Simulation summary

According to ωB97M-V/SMD//B3LYP-D4 with no outer waters, [MoO$_2$(C$_2$HO$_4$)$_2$(H$_2$O)](aq) (distorted octahedral, singlet, ligand bound by 3 carboxyl O, protonated at carboxyl O ×2; ligand, in any protonation state: oxalate) has a Mo charge in Knizia's intrinsic atomic orbital scheme of 1.88 e, a mean intrinsic atomic orbital charge per oxalate ligand of -0.48 e, an IAO charge q(O$_{oxo}$), mean per ligand of -0.51 e, an IAO charge on the water ligand of 0.10 e and an IAO partial charge of the most positively charged hydrogen atom of 0.458 e.